First-principles data

Compound & Symmetry & Case & Theory & Remark & Result \\
\hline
hexagonal Nb$_3$Ag$_2$S$_5$F & P6$_3$cm & carriers: both & HSE & - & HSE06 minimum same-k energy spacing from the lowest conduction band to the next near the conduction band minimum (up to 5 eV) 0.25 eV; smallest principal hole effective mass (HSE06) 0.44 mₑ; HSE06-calculated hole mass m$_h$ along the highest-mass direction 7.13 mₑ; assured DOS mass m$_d$* for holes from HSE06 0.98 mₑ; HSE06 hole complexity factor 1.9; assured p-type complexity factor at the HSE06 level 1.9 \\
hexagonal HfS$_2$ & P6$_3$/mmc & - & HSE & - & HSE06 minimum same-k energy spacing from the lowest conduction band to the next near the conduction band minimum (up to 5 eV) 0.25 eV; limited density-of-states mass m$_d$ for electrons with the HSE06 hybrid functional 3.33 mₑ \\
ordered Ga$_{0.5}$Al$_{0.5}$SiAs & #31 & - & HSE & - & HSE06 minimum same-k energy spacing from the lowest conduction band to the next near the conduction band minimum (up to 5 eV) 0.10 eV; limited density-of-states mass m$_d$ for electrons with the HSE06 hybrid functional 0.45 mₑ \\
Ca9Zr5Sn4N18 & C2/m & carriers: electrons & HSE & - & HSE06 minimum same-k energy spacing from the lowest conduction band to the next near the conduction band minimum (up to 5 eV) 0.04 eV; limited density-of-states mass m$_d$ for electrons with the HSE06 hybrid functional 0.89 mₑ \\
rhombohedral InAsSe$_3$ & R3m & - & HSE & - & HSE06 minimum same-k energy spacing from the lowest conduction band to the next near the conduction band minimum (up to 5 eV) 0.91 eV; limited density-of-states mass m$_d$ for electrons with the HSE06 hybrid functional 0.24 mₑ \\
rhombohedral Bi$_2$Pb$_{12}$Se$_{15}$ & R-3m & - & HSE & - & HSE06 minimum same-k energy spacing from the lowest conduction band to the next near the conduction band minimum (up to 5 eV) 0.05 eV \\
HgGa2Si6S2 & P-3m1 & - & HSE & - & HSE06 minimum same-k energy spacing from the lowest conduction band to the next near the conduction band minimum (up to 5 eV) 0.04 eV; limited density-of-states mass m$_d$ for electrons with the HSE06 hybrid functional 0.23 mₑ \\
HgGeS & Pmn21 & carriers: electrons & HSE & - & HSE06 minimum same-k energy spacing from the lowest conduction band to the next near the conduction band minimum (up to 5 eV) 1.57 eV \\
rhombohedral PtSeS & R3m & - & HSE & - & HSE06 minimum same-k energy spacing from the lowest conduction band to the next near the conduction band minimum (up to 5 eV) 1.42 eV; limited density-of-states mass m$_d$ for electrons with the HSE06 hybrid functional 1.04 mₑ \\
ZnWN2 & R3m & - & HSE & - & HSE06 minimum same-k energy spacing from the lowest conduction band to the next near the conduction band minimum (up to 5 eV) 2.27 eV \\
HfSeS2 & P21/m & carriers: electrons & HSE & - & HSE06 minimum same-k energy spacing from the lowest conduction band to the next near the conduction band minimum (up to 5 eV) 0.21 eV; limited density-of-states mass m$_d$ for electrons with the HSE06 hybrid functional 0.71 mₑ \\
CsSmHgTe3 & Cmcm & - & HSE & without spin-orbit coupling & HSE06 minimum same-k energy spacing from the lowest conduction band to the next near the conduction band minimum (up to 5 eV) 0.45 eV; HSE06 max(⟨m$_e$*⟩, ⟨m$_h$*⟩) 0.43 mₑ \\